DFT results

* Ge1 H6 Zn1 (R-3), Zn-site Cu (CuZn), 1 in 4: PBEsol+SOC density of states within about 0.4 eV of the Fermi level 0.093 states/eV per atom
* Al1 Cu1 Ga1 La1 Pt4 (P2/m): DFT (PBEsol) density of states within about 0.4 eV of the Fermi level 0.420 states/eV per atom, energy of mixing from LaPt4CuAl2 and LaPt4CuGa2 in the R-3m structure -0.766 meV/atom
* zinc-blende AlAs (F-43m), Pb substituting for Al, 1 in 27: r²SCAN+rVV10 (remark: doubtful) substitution energy 2.34 eV
* Hg1 P2 (Cm), P-site As (AsP) (site 2 of 2), 1 in 24: HISS theoretical widest gap near the Fermi level 0.764 eV, theoretical gap between filled and empty levels 0.764 eV
* (10-10) Mg1 Ni1 surface (P63/mmc), 12.9 Å film: MGGAC density of states within about 0.2 eV of the Fermi level 0.580 states/eV per atom
* Cu1 Ge2 Zr6 (P-62m): DFT (PBEsol) density of states within about 0.4 eV of the Fermi level 1.056 states/eV per atom
* In2 S4 Te1 (C2/m): rev-vdW-DF2 electron effective mass 0.31 m_e
* Al6 Co5 Ir1 (Cmmm): HISS theoretical band gap 0.00 eV
* Ba3 O9 Ru2 Zr1 (P63/mmc), O-site Cl (ClO) (next to 2 Ru), 1 in 18: DFT (PBEsol) substitution energy 2.03 eV
* O5 Ta1 V1 (Pnma), vanadium-site Cd (Cd_{V}), 1 in 4: PBE0 theoretical widest gap near the Fermi level 2.760 eV, theoretical gap between filled and empty levels 2.760 eV, net spin moment of the cell 3 μB, largest spin moment on one atom 1.125 μB
* In5 Ni1 Pd6 (Immm): DFT (PBEsol) (remark: without LO-TO splitting) highest zone-center phonon 197 cm-1
* Pt1 S1 Si1 (Pca21): HSE06 hybrid DFT (remark: doubtful: it includes the strain energy of another functional's geometry) formation energy -0.86 eV/atom